Simulation summary

r²SCAN gives GdMnNi2Cu2 (1 1 2) (space group Imm2) a surface energy of 1.69 J/m^2.
r²SCAN gives Pr5W10Si10C3 (0 0 1) (space group Cmmm) a surface energy of 1.67 J/m^2.
r²SCAN gives YMg5Pd (space group Cmcm) an energy relative to the most stable decomposition products of -11 meV per atom and a density of states at the Fermi energy of 0.38 per eV per atom.
r²SCAN gives GeRe2O6 (space group P-31m) an average sound velocity v_m of 4.53 km/s, a longitudinal sound velocity along the fastest direction of 7.73 km/s, a lowest elastic wave velocity along any direction of 3.62 km/s, a longitudinal acoustic impedance of the polycrystalline aggregate of 72.9 MRayl and a Cahill minimum thermal conductivity κ_min at 300 K of 1.44 W m-1 K-1.
r²SCAN predicts that Zr5Ti4 (space group P6/mmm) has a highest magnetic moment on any atom of 0.85 Bohr magnetons, a saturation magnetic polarisation J_s of 0.00 T and an abs(P(E_F)) of 0.00 %.
r²SCAN gives NaLa3O4 (space group Pm-3m) a minimum plasma energy over polarizations of 4.80 eV, a principal plasma energy ratio ħω_p,mid/ħω_p,max of 1, a flat-surface absorptance averaged over the solar spectrum of 41 %, a visible light transmission (VLT) at 10 nm film thickness of 91 %, a localized surface plasmon resonance quality factor −ε_1/ε_2 at 633 nm of 1.84 and a reflectivity at 633 nm of 66 %.
r²SCAN predicts that the (100) surface of Hf3Ge (space group P42/n) has a work function φ of 3.62 eV.
r²SCAN gives Mg2MoB6 (space group P6/mmm) an E_f of -0.32 eV atom⁻¹.
r2SCAN+rVV10 gives TlOsOBr4 (space group C2/m) a magnetization M of 0.00 μB per atom.
r²SCAN predicts that Hf2Ni2GaAs (space group I-42d) has an incompressibility of 151 GPa.
r²SCAN predicts that ordered Ga0.5Al0.5F3 (space group R-3) has a magnetization M of 0.00 μB per atom.
r²SCAN predicts that In2MoS2 (space group P-6m2) has a width of the spectral range with hyperbolic behavior of 0.00 eV, a CIELAB chroma of 12, a color coordinate L* of 78, a redness (a*) of 6, a colour coordinate b* of 10 and a minimum plasma energy over polarizations of 3.20 eV.